DFT results

Crystal, Space group, Case, Theory, Remark, Result
Nb, Im-3m, "free-standing 1.73 nm diameter [111] nanowire, 37 atoms per repeat", DFT-r2SCAN, "this method missed its lab check on elements' work functions; magnetic here, unlike the bulk, perhaps spuriously", workfunction ϕ 4.21 eV
vacuum-separated Hf0.5Zr0.5O2 (001) slab containing 8 cation layers and constructed from the monoclinic structure (space group P21/c), -, "alternating planes of hafnium and zirconium, uptake of 2 H2O per 27 Å² cell on each face", r2SCAN on r2SCAN+rVV10 geometries, not checked against measurements, relative energy ΔE taking the bulk m-phase (P21/c) and isolated H2O at 0 K as zero -18.5 meV per cation; ΔE_bulk of the parent phase relative to the m-phase (P21/c) 0.3 meV per cation
"V_O with NH added, near the amorphous Al2O3/amorphous InGaZnO4 interface", -, at a depth of 1.5 Å in amorphous InGaZnO4 from interface 1, DFT-r2SCAN, one site in one model; a nearby site is lower; a lower state of another sort isn't counted; a lower structure may be missing; not checked against measurements, "NH-radical binding energy (bound if >0), q = +2 before and after binding 3.13 eV; binding energy with respect to the gas-phase NH radical (positive when bound) for a Fermi level in the middle of the amorphous InGaZnO4 band gap 3.13 eV; energy gained on binding a free NH radical with the Fermi level at the bottom of the amorphous InGaZnO4 conduction band 4.20 eV"
the gas-phase dissociative ionization e⁻ + MoO(OMe) → Mo(OMe) + O⁺ + 2 e⁻, -, -, B2GP-PLYP-D3(BJ)//ωB97X-D3(BJ), not checked against measurements, thermodynamic threshold energy at 0 K 20.61 eV
H loss from HNiPr2⁺ to give (CH3)2CHNHC(CH3)2⁺ in the gas phase, -, parent molecule: diisopropylamine, ωB97M-V//ωB97X-D3(BJ), not checked against measurements, 0 K dissociation energy 0.82 eV
missing O atom near the interface of amorphous ZrO2 with amorphous SiO2, -, "1.2 Å into the amorphous ZrO2 from interface 1, total charge +2, reaction: H in the O vacancy + H on a nearby anion → the vacancy + H2", HISS, "one path at one site in one model; an end point may not be fully relaxed; more than one step, with one saddle converged; not checked against measurements", "Ea,fwd 0.67 eV; reverse activation energy 1.22 eV"
aqueous [Cu(C3H6NO3)(H2O)2] complex, -, "distorted seesaw, singlet, ligand bound by 1 alcohol OH and 1 amine N, protonated at coordinated alcohol O; ligand, in any protonation state: L-serinate", ωB97M-V/SMD//B3LYP-D4 with no outer waters, a structure keeps a stray imaginary mode, IAO charge on Cu 0.71 e; intrinsic atomic orbital charge on the L-serinate ligand -0.76 e; IAO group charge averaged over the water ligands 0.03 e; partial charge on the most positive H atom from intrinsic atomic orbital analysis 0.438 e
Hf2Pd2In, P4/mbm, -, DFT-HSE06, not checked against measurements; the lattice has imaginary phonons at 295 K in one or more functionals, "total Fermi surface area, summed over both spins 18.5 Å⁻²; average Fermi velocity 6.11 ×10⁵ m/s; electronic density of states at the Fermi energy, N(EF) 0.413 states/(eV atom)"
amorphous InGaZnO4 (cooled at 3 K/ps), -, "O atom (bonded to 2 In and 1 Ga; to 2 In, 1 Ga and 1 Zn without the defect; 2.75 Å from the defect) at interstitial H (charge -1; as H on metal; nearest metals Zn at 1.6 Å, Zn at 1.8 Å, Ga at 2.8 Å, Ga at 3.0 Å and In at 3.1 Å)", DFT-r2SCAN, such values missed their lab check; a learned potential made the glass; usually not the lowest form at this charge, oxygen-17 quadrupolar coupling C_Q 4.48 MHz; quadrupole asymmetry parameter η 0.65
Sc-terminated ScSi(010) with subsurface interstitial H, -, "axes c < a < b, 1.7 H atoms/nm², most stable site up to 2.15 Å deep", BEEF-vdW on rescaled rev-vdW-DF2 geometries, the same calculation in rev-vdW-DF2 missed its lab check on pure metals, "E_abs = E(host + H) − E(host) − ½ E(H2, gas) 0.61 eV; E − E(H on surface) 0.86 eV"
2×1-reconstructed clean Si(001), -, "reaction PH3(g) → PH2* + H* (dissociative adsorption) at neighbouring atoms of two dimers in one row (bare Ge and bare Ge), in-plane supercell area 2.36 nm²", RPBE//r2SCAN+rVV10, not checked against measurements; the adsorbed state is at another site, "pre-reaction adsorption energy, negative when bound -0.68 eV"
wurtzite aluminum nitride, P6_3mc, "Br_N center, charge state +2, free-carrier scattering neglected, defect concentration 1 × 10²⁰ cm⁻³, directionally averaged", HSE06 (partly with r2SCAN force constants) + T-matrix and Boltzmann transport, the same calculation in r2SCAN missed its lab check on dopants that give free carriers; the defect's scattering is probably a little low, κ_lat at room temperature with the defect modeled as a pure force-constant perturbation 190 W/m-K